Computed values

Task: estimate the LAK on r²SCAN geometries result for an O atom (bonded to 2 In and 1 Ga; 3.13 Å from the defect) at an O vacancy holding two H (charge 0; as two H on metals; the missing O was bonded to 3 Ga; nearest metals Ga at 2.1 Å, Ga at 2.3 Å, Ga at 2.9 Å, Zn at 3.0 Å and Ga at 3.2 Å) in amorphous indium gallium zinc oxide with an atomic ratio of In:Ga:Zn = 1:4:1 (remark: such values missed their lab check; a learned potential made the glass; includes a lasting rearrangement of the glass).
Answer: quadrupole coupling C_Q of ¹⁷O 5.01 MHz

Task: estimate the r²SCAN result for an O atom (bonded to 1 Ga and 3 Zn; 3.21 Å from the defect) at an O vacancy (charge +2; the missing O was bonded to 4 Zn; nearest metals Zn at 2.0 Å, Zn at 2.2 Å, Zn at 2.6 Å, Zn at 2.9 Å and Zn at 3.3 Å) in amorphous Ga-Zn oxide (Ga:Zn = 1:5) (remark: such values missed their lab check; a learned potential made the glass).
Answer: quadrupole coupling C_Q of ¹⁷O -3.89 MHz and field-gradient asymmetry η 0.75

Q: What does DD-PBE0 on HSE06 geometries give for a Mo atom occupying a Sn lattice site in rutile SnO2 (charge +1, spin 1/2, about D2h symmetry, nucleus: O with 3 Sn at 2.06 to 2.07 Å, 4.97 Å from the atom with the most spin, mean of 4 alike)?
A: The isotropic ¹⁷O hyperfine coupling a is -0.48 MHz, the axial ¹⁷O hyperfine coupling b (A∥ = a + 2b) is -0.24 MHz, the quadrupole coupling eQVzz/h of ¹⁷O is 6.65 MHz and the net spin on the atom (in its Voronoi cell) is 0.001 electrons.

Q: What does RPBE on r²SCAN geometries give for a Mn atom occupying a Ru lattice site in TiRu (space group Pm-3m) (rich limits set by the pure elements or spontaneous vacancies, ignoring other compounds) (remark: not checked against measurements)?
A: The solution energy (Ru-rich, Mn from bulk Mn) is 0.72 eV and the solution energy (Ti-rich, Mn from bulk Mn) is -0.76 eV.

Q: What does r²SCAN ΔSCF on HSE06 geometries give for an In atom (bonded to 1 N at 2.12 Å and 5 O at 2.17 to 2.45 Å; bonded to the added N; 1.0 Å into the amorphous InGaZnO4 from the interface) at an O vacancy with added N (charge -1; 0.1 Å into the amorphous InGaZnO4 from the interface) in a stack of a-Al2O3-coated a-InGaZnO4 (remark: atoms' shifts narrowly missed their lab check; one small model of the interface; includes a wider rearrangement of the stack)?
A: The core-level In 3d binding-energy shift (relative to the mean line inside the amorphous InGaZnO4 without the defect) is -0.60 eV.

Task: estimate the transition-state theory on HSE06-D3(BJ)//r²SCAN+rVV10 with a ωB97M-V cluster correction result for the etch step (*O)(*Si)(*SiH)SiH + HCl(g) → (*O)(*SiH)SiHCl + *SiH (HCl breaking the Si-Si back bond; O inserted in one of its back bonds) on hydrogen-passivated Si(100)-2×1 surface with one hydrogen atom on each dimer atom (1.18 nm² cell) (remark: r2SCAN+rVV10 missed its lab check on barriers).
Answer: log10 of the rate constant of crossing the barrier in s⁻¹ (from the adsorbed state, 25 °C) -15.8, log10 of the rate constant of crossing the barrier in s⁻¹ (from the adsorbed state, 250 °C) -3.8 and log10 of the rate constant of crossing the barrier in s⁻¹ (from the adsorbed state, 600 °C) 2.6

Task: estimate the DD-PBE0 on r²SCAN geometries result for an added Ti atom in a-LaAlO3 (charge +4, Fermi level at mid-gap, mean over cells' lowest sites) (remark: not checked against measurements; a learned potential made the glass).
Answer: solution energy (against a free Ti atom) -8.47 eV

Task: estimate the RPBE//rev-vdW-DF2 result for the reaction Si2Cl6* → 2 SiCl3* on Si-terminated CoSi2(111) precovered with 2.7 (EtCp) per nm² (1.49 nm² cell) (remark: only an estimate, as no saddle converged; the reactant is unbound in this method, so this means little).
Answer: activation barrier from the adsorbed reactant 2.38 eV

Q: What does ωB97M-V/SMD//B3LYP-D4 give for the second intermediate of Al-P bond breaking in the aqueous etching of AlP by HF (modeled with the Al(OH)2(H2O)-PH2 cluster) (3 further explicit waters, etchant at 1 mol/L, a path on which the metal first binds the new group; at this point: with the bond whole and a new group other than water on the metal)?
A: The Al-P Wiberg bond order (bond to the leaving group) is 0.34, the intrinsic atomic orbital charge on the central Al is 1.46 e, the intrinsic atomic orbital charge on the leaving P is 0.18 e and the Al-F Wiberg bond order (new bond) is 0.48.

Task: estimate the r²SCAN result for ZnO (space group P6_3mc) (wurtzite structure, under a constant hydrostatic pressure of 4 GPa, in tension along [0001], other stresses relaxed, stress and strain counted from the hydrostatic state).
Answer: stiffness of the softest long-wavelength acoustic wave (at 18.8% tensile strain) 13.1 GPa

Q: What does r²SCAN ΔSCF give for a Ga atom (with a share of the trapped electrons; neighbours O at 1.93, 1.93 and 1.96 Å; nearest metal Zn at 2.38 Å; 4.32 Å from the defect) at interstitial H (charge -1; as a hydroxyl; nearest metals Ga at 2.3 Å, Zn at 2.4 Å, Zn at 2.6 Å, Zn at 2.7 Å and Zn at 2.9 Å) in amorphous ternary oxide containing gallium and zinc in a mole ratio of 1 to 1 (remark: not checked against measurements; a learned potential made the glass; metals trap two of the electrons; without the cell's charged background, about 0.2 eV higher per unit of positive charge)?
A: The core-level Ga 2p binding-energy shift (relative to its element's mean in the defect-free film) is -0.51 eV.

Q: What does LDA on r²SCAN+rVV10 geometries give for a freestanding HfO2 membrane with (100) faces and 4 cation layers, derived from the polar oIII polymorph (Pca2_1) (polar axis c, with 2 H2O taken up on each face per 25 Å² cell) (remark: not checked against measurements)?
A: The energy relative to the bulk monoclinic (P21/c) phase and free H2O at 0 K is -141.1 meV per cation.

Q: What does one-shot HSE06 on r²SCAN+rVV10 orbitals and geometries give for an isolated slab with 6 metal-atom layers built from bulk P21/c HfO2 in the (001) orientation (2×1 cell, bare, doped with 1 Be for Hf and 1 O vacancy per 53 Å² cell, dopants in the second cation layer) (remark: the same calculation in r2SCAN+rVV10 missed its lab check; the doped film is only metastable with the dopants in the middle)?
A: The segregation energy from the film's middle (negative if favorable) is -0.889 eV per Be.

Q: What does PBE0-D3(BJ)/SMD//B3LYP-D4 with no outer waters and a literature proton hydration energy give for the aqueous-phase conversion of [Mn(C2H5O7P2)(H2O)4]⁻ to [Mn(C2H4O7P2)(H2O)4]²⁻ with release of H⁺ (ligand, in any protonation state: 1-hydroxyethane-1,1-diphosphonate) (remark: the same calculation in ωB97M-V/SMD missed its lab check; the method's mean absolute error on like measurements is 4.1 log units)?
A: The pKa at 25 °C is 11.0.

Task: estimate the RPBE//r²SCAN+rVV10 result for the etch step (*Ge)(*GeH)2GeH + I(g) → (*Ge)(*GeH)2Ge• + HI(g) (I• taking H) on Ge(110):H (1 H per top Ge) (1.36 nm² cell) (remark: r2SCAN+rVV10 missed its lab check on barriers; a barrierless path may exist; a lower path may exist; no saddle was found; semilocal DFT tends to lower or remove radicals' barriers).
Answer: activation barrier (from the adsorbed state) 0.05 eV

Task: estimate the rev-vdW-DF2 result for C2H4 on Al/Ru-terminated RuAl(110).
Answer: shortest bond from adsorbate C to surface Ru 2.16 Å, shortest bond from adsorbate C to surface Al 2.47 Å, shortest bond from adsorbate H to surface Ru 2.00 Å, longest C-H bond length within the adsorbate 1.15 Å and C-C bond length within the adsorbate 1.45 Å